## Cr4GeS8 [F-43m, cubic]
DFT-r2SCAN results
ρ_calc: 3.71 g cm⁻³
E_compound − E_competing phases: 18 meV atom⁻¹
cohesive energy (E_coh): 4.05 eV atom⁻¹

## Zn4O3Te [I-42m]
an optimally tuned hybrid with spin-orbit coupling results
theoretical E_g: 1.79 eV

## Li2Th2Zn15 [R-3m]
DFT-r2SCAN results
magnetic moment per atom: 0.00 Bohr magnetons per atom

## Ba7Bi3O2 [I4/mmm], (001) surface
r²SCAN+rVV10 results
surface energy: 0.45 J/m²